First-principles data

With r2SCAN, we obtain for HfO4W (Cmmm) ([001] axis strained uniaxially by -2%) a DOS near E_F (about ±0.2 eV) of 0.650 states/eV per atom, a total energy per atom referenced to zero strain of 2.576 meV/atom and a longitudinal stress in uniaxial tension (+) or compression (−) of -4.026 GPa.

With r2SCAN+rVV10, we obtain for Co3Ge2PtSi2 (Amm2) a DOS near E_F (about ±0.2 eV) of 0.323 states/eV per atom, a spin polarization around the Fermi energy of -51.07 % and a maximum spin magnetic moment on a single atom of 0.943 μB.